* FeCoPd4Cu10 (space group C2/m), on the lattice of FeCoPd4Ni10: r2SCAN net spin moment 0.3 μ_B/atom
* LaHfP2 (space group R-3m): r2SCAN volume 22 A^3/atom
* Hf2VW3 (space group P4/mmm), on the lattice of Ta2VW3: rVV10 DOS near E_F (about ±0.2 eV) 1.250 states/eV per atom
* MnAu9Cu2 (space group P4/mmm): OFR2 (remark: doubtful: it includes the strain energy of another functional's geometry) enthalpy of formation 0.0 eV atom⁻¹
* C14H16Ag2N6O8 (space group P-1), at 4 GPa: MS1 calculated minimum direct band gap 2.741 eV
* AgAuSnO2 (space group C2/c): HSE06 calculated VBM–CBM gap 1.4 eV
* RuCoPt2Al6 (space group P3m1): PBEsol wavenumber of the lowest-lying optical phonon at the Brillouin zone centre (negative if imaginary) 69.67 cm^-1
* CoZn6Pd (space group P4/mmm), at 5 GPa: BEEF-vdW calculated VBM–CBM gap 0.0 eV